We ran PBE on intermetallic PtCo₄Al₇ (space group Pmmm) and found that its density of states within about 0.4 eV of the Fermi energy is 0.542 states/eV per atom.
We ran r²SCAN on Sr3Hf2SnO9 (space group P4/mmm) and found that its V/N is 13.7 A^3/atom.
We ran PBE on silver palladium hydride (Ag₂PdH₄) (space group I4/mmm) (remark: without LO-TO splitting) and found that its highest-frequency Γ mode without LO–TO splitting is 1671 cm^-1.
We ran PBEsol+U on Pb2HfTiO6 (space group P4mm) and found that its lowest zone-center optical phonon frequency (negative if imaginary) is 36.14 cm^-1.
We ran PBEsol on ordered GaP₀.₄As₀.₆ (space group R3m) and found that its formation energy is -0.34 eV/atom.
We ran HSE06@PBE on a nanosheet of GeBi₂Te₄ and found that its conduction band minimum below the vacuum level is 3.95 eV.
We ran PET-OMat-S (machine-learned potential) on TaNbC2 (space group P4/mmm) and found that its isotropic shear modulus μ (Hill approximation) is 166.9 GPa, its modulus of elasticity (Hill average) is 422.6 GPa, its elastic constant C11 is 511.6 GPa, its elastic constant C12 is 248.2 GPa, its elastic constant C13 is 141.2 GPa and its elastic constant C33 is 619.3 GPa.
When strontium copper oxide (SrCu₂O₂) (space group I4₁/amd) (under biaxial strain of +1% in the (110) plane) is calculated with r²SCAN, the V/N is 14.8 A^3/atom.